Simulation summary

## beta-P2Zn (P21/c), Bi at the Zn position (site 1 of 2), 1 of 16 replaced
BLYP results
remark: doubtful: it includes the strain energy of another functional's geometry
energy of substitution: 3.44 eV

## intermetallic Nb2RhCo (P4/mmm), neutral Nb monovacancy, simulation box of 32 atoms
GGA-PBEsol results
electronic DOS in a window of about ±0.4 eV centered on the Fermi energy: 0.983 states/eV per atom

## IS2SbSr (1 1 0) (P21/m), slab thickness = 8.4 Å
HSE06 results
mean distance to the closest neighbouring atom: 2.697 Å
film thickness (nucleus to nucleus): 7.159 Å
separation of the closest pair of atoms: 2.368 Å

## intermetallic Mg3La3Au2In (10-10) (P-62m), slab thickness = 19.6 Å
HISS results
WF: 2.86 eV

## GeInS3 (P-31m), nanosheet, layer count 1
r²SCAN+D3(BJ) results
cleaving energy: 0.27 J m-2

## Co3GaAl2 (P4/mmm)
MACE-MPA-0 (machine-learned potential) results
remark: without LO-TO splitting
top zone-centre optical mode: 359 cm-1

## barium vanadium tin fluoride (BaVSn2F8) (P-1), (0 1 0) facet, slab thickness = 11.0 Å
SevenNet-l3i5 (machine-learned potential) results
surface formation energy: 0.10 J m-2

## ScZr4In (Cmmm)
r²SCAN+SOC results
calculated band gap Eg: 0.00 eV

## Y3AgGa12 (P4/mmm), neutral Ga vacancy (site 1 of 5), 32-atom cell, from the pure elements
r²SCAN results
energy of formation: 0.73 eV

## Ag3Ba2GeIn3Li (P-4m2)
r²SCAN results
R(589 nm): 63.93 %
index of refraction at 589 nm: 1.676
extinction coefficient at 589 nm: 3.381
index of refraction at 193 nm: 0.866
extinction coefficient at 193 nm: 1.624

## intermetallic TiV3 (1 1 0) (Cmcm), slab thickness = 9.9 Å
GGA-PBEsol results
electronic DOS in a window of about ±0.2 eV centered on the Fermi energy: 1.501 states/eV per atom

## CaCu4As2 (R-3m), Hg substituting for Cu (next to 4 As and 6 Cu), 1 in 16
PET-OMAD-S (machine-learned potential) results
energy of substitution: 1.05 eV

## intermetallic Zr2Al3, thin film exposing the (110) face, ~9 Å slab cut parallel to the {210} planes of the cubic parent structure
r²SCAN results
electronic DOS in a window of about ±0.2 eV centered on the Fermi energy: 0.688 states/eV per atom

## CaLi2Mg2N6Si2Sr (C2)
HSE06 results
calculated band gap Eg: 4.23 eV

## rock-salt InSe (Fm-3m), Hf at the In position, 1 of 16 replaced
GGA-PBEsol results
electronic DOS in a window of about ±0.4 eV centered on the Fermi energy: 0.425 states/eV per atom

## Ge2Mo2Si8W3 (C2/m)
PET-OMAD-S (machine-learned potential) results
remark: without LO-TO splitting
top zone-centre optical mode: 404 cm-1

## Cu3Au-type Ni3Pt, Cu at the Ni position, 1 of 24 replaced
r²SCAN results
energy of substitution: 0.08 eV

## NbV2W3Mo6 (Cmmm), (010) surface, 9.4 Å film
r²SCAN+SOC results
WF: 4.16 eV

## strontium yttrium copper sulfide (SrYCuS3) (Cmcm), neutral Y monovacancy, vs. pure elements, 36 atoms/cell
HSE06 results
remark: doubtful: it includes the strain energy of another functional's geometry
energy of formation: 9.82 eV

## gallium aluminum arsenide (GaAl2As3) (Cmc21), neutral Ga monovacancy, vs. pure elements, 72 atoms/cell
LDA results
remark: doubtful: it includes the strain energy of another functional's geometry
energy of formation: 3.94 eV

## strontium magnesium rhodium germanide (SrMgRh2Ge2) (P4mm)
vdW-DF3-opt2 results
electronic DOS in a window of about ±0.4 eV centered on the Fermi energy: 0.414 states/eV per atom

## Mo4S2Te3Se3 (Pm)
r²SCAN+rVV10 results
ρ: 6.799 g/cm^3
mean distance to the closest neighbouring atom: 2.518 Å
unit cell dimension a: 5.812 Å
unit-cell edge length b: 3.357 Å
cell parameter along the c axis: 13.37 Å
lattice parameter β (conventional cell): 90.62 °

## PdSSe (P3m1), nanosheet, N = 3 layers
r²SCAN+D3(BJ) results
electronic DOS in a window of about ±0.2 eV centered on the Fermi energy: 0.325 states/eV per atom

## nickel bismuth selenide (Ni3Bi2Se2) (C2/m), neutral antisite Se on the Bi sublattice (site 1 of 2), vs. pure elements, 28 atoms/cell
r²SCAN+rVV10 results
energy of formation: 0.13 eV

## intermetallic Hf5RuRh4 (1 1 0) (P4/mmm), slab thickness = 4.6 Å
r²SCAN results
WF: 3.93 eV

## La2Cu4AsP3 (Amm2)
MACE-MPA-0 (machine-learned potential) results
bulk modulus B: 90 GPa

## cesium potassium iridium hydride (Cs2KIrH6) (Fm-3m)
r²SCAN results
me*: 0.81 m₀

## intermetallic Zr2TiAl3 (10-10) (P63/mmc), slab thickness = 14.0 Å
GGA-PBEsol results
electronic DOS in a window of about ±0.2 eV centered on the Fermi energy: 1.048 states/eV per atom

## AlGa4N3P2 (1 0 0) (C2), slab thickness = 3.8 Å
GGA-PBEsol results
electron affinity (EA): 4.63 eV

## thallium gold sulfide (Tl2Au4S3) (Pmmn)
HSE06 results
calculated largest gap near EF: 1.713 eV
calculated ε(lowest unoccupied) − ε(highest occupied): 1.713 eV
measured: Tl2Au4S3 (phase not stated): band gap 1.63 eV (direct)

## intermetallic ScNi4Ga (F-43m), Au at the Ni position, 1 of 16 replaced
SevenNet-l3i5 (machine-learned potential) results
energy of substitution: 0.48 eV

## hafnium tantalum niobium carbide (Hf2Ta2NbC5) (I4/mmm), (1 1 0) facet, slab thickness = 9.0 Å
HSE06 results
remark: doubtful: it includes the strain energy of another functional's geometry
surface formation energy: 1.60 J m-2